DFT results

orthorhombic ScPd5Pt6 (Immm) / r2SCAN / states at the Fermi level per eV per atom of its element (Sc 3d) 0.16 / states at the Fermi level per eV per atom of its element (Pd 4d) 1.28 / states at the Fermi level per eV per atom of its element (Pt 5d) 1.34
monoclinic La2Zn2N3 (C2/m) / r2SCAN / states at the Fermi level per eV per atom of its element (La 5d) 0.12 / states at the Fermi level per eV per atom of its element (La 4f) 0.036 / states at the Fermi level per eV per atom of its element (Zn 3d) 0.010 / states at the Fermi level per eV per atom of its element (N 2p) 0.12
cubic Sr11In3Al4 (Fm-3m) / r2SCAN / states at the Fermi level per eV per atom of its element (Sr 4d) 0.25 / states at the Fermi level per eV per atom of its element (In 5s) 0.006 / states at the Fermi level per eV per atom of its element (In 5p) 0.67 / states at the Fermi level per eV per atom of its element (Al 3p) 0.12
monoclinic Y3PTe2 (C2/m) / r²SCAN+rVV10 / states at the Fermi level per eV per atom of its element (Y 4d) 0.72 / states at the Fermi level per eV per atom of its element (P 3p) 0.045 / states at the Fermi level per eV per atom of its element (Te 5s) 0.004 / states at the Fermi level per eV per atom of its element (Te 5p) 0.075
cubic Ti2MnCo (Fm-3m) / r2SCAN / states at the Fermi level per eV per atom of its element (Ti 3d) 0.22 / states at the Fermi level per eV per atom of its element (Mn 3d) 0.22 / states at the Fermi level per eV per atom of its element (Co 3d) 0.21
tetragonal Fe2Pd9Zn (P4/mmm) / r2SCAN / states at the Fermi level per eV per atom of its element (Fe 3d) 0.46 / states at the Fermi level per eV per atom of its element (Pd 4d) 0.69 / states at the Fermi level per eV per atom of its element (Zn 3d) 0.010
tetragonal RhPd2Zn5 (I4/mmm) / r2SCAN / states at the Fermi level per eV per atom of its element (Rh 4d) 0.38 / states at the Fermi level per eV per atom of its element (Pd 4d) 0.11 / states at the Fermi level per eV per atom of its element (Zn 3d) 0.007
Ni2Pt (Pm) / r2SCAN / states at the Fermi level per eV per atom of its element (Ni 3d) 1.27 / states at the Fermi level per eV per atom of its element (Pt 5d) 0.55
ScRuB4 (Pbam) / r2SCAN / states at the Fermi level per eV per atom of its element (Sc 3d) 0.19 / states at the Fermi level per eV per atom of its element (Ru 4d) 0.41 / states at the Fermi level per eV per atom of its element (B 2p) 0.079
tetragonal MnNi3Zn2 (P4/mmm) / r2SCAN / states at the Fermi level per eV per atom of its element (Mn 3d) 0.25 / states at the Fermi level per eV per atom of its element (Ni 3d) 0.37 / states at the Fermi level per eV per atom of its element (Zn 3d) 0.009
tetragonal YIn8 (I4/mmm) / r2SCAN / states at the Fermi level per eV per atom of its element (Y 4d) 0.75 / states at the Fermi level per eV per atom of its element (In 5s) 0.11 / states at the Fermi level per eV per atom of its element (In 5p) 0.28
LaPtAg (Pnma) / r2SCAN / states at the Fermi level per eV per atom of its element (La 5d) 0.67 / states at the Fermi level per eV per atom of its element (La 4f) 0.076 / states at the Fermi level per eV per atom of its element (Pt 5d) 0.10 / states at the Fermi level per eV per atom of its element (Ag 4d) 0.032